First-principles data

compound; symmetry; system; measured; method; remark; result
Sc2GaBAl4N8; I-4m2, No. 119; -; -; PBEsol; doubtful; hole mass (harmonic mean over directions) 2.463 m_e
(110)-oriented Heusler VMn2Al surface; Fm-3m, No. 225; 4.1-Å-thick slab; -; PBEsol; doubtful; work function 4.62 eV
SnSb (tin antimonide); P4/mmm, No. 123; (110) face, 8.7-Å-thick slab; -; PW91; -; work function 3.86 eV
YCuCoP2; I-4m2, No. 119; -; -; PBE; without LO-TO splitting; top optical phonon 364 cm⁻¹
(100)-oriented YNi2Si2 surface; I4/mmm, No. 139; 4.0-Å-thick slab; -; r²SCAN; -; density of states within about 0.2 eV of the Fermi level 0.727 states/eV per atom
(010)-oriented PdNiSi2 surface; Pmn2_1, No. 31; 5.4-Å-thick slab; -; PBEsol; -; density of states within about 0.2 eV of the Fermi level 0.686 states/eV per atom
Pt5S2Se8; C2/m, No. 12; freestanding sheet, 2 layers thick; -; r²SCAN; -; ionization potential 5.14 eV
CdCoO2; R-3m, No. 166; -; -; PBEsol; -; "density of states within about 0.4 eV of the Fermi level 0.758 states/eV per atom; spin polarisation near the Fermi level -92.29 %; largest spin moment on one atom 2.518 μB"
Bi2CoAlO6; Pmm2; neutral O vacancy (next to 2 Al), 30-atom cell; -; rev-vdW-DF2; not the ground state; largest shift of a host atom 0.978 Å
(100)-oriented In5N2P2As surface; I-4m2, No. 119; 5.9-Å-thick slab; -; PBEsol; -; "mean distance to the nearest neighbour 2.309 Å; distance between the film's outermost nuclei 4.890 Å; shortest distance between two atoms 2.147 Å"
CdZn4Se5; I-4m2; -; -; MACE-MPA-0+D3(BJ) (machine-learned potential); -; volume 23.9 Å³ per atom
MgZnO2; P3m1; -; Mg0.5Zn0.5O (alloy): band gap 4.5 eV (film); PBEsol; -; calculated band gap 1.70 eV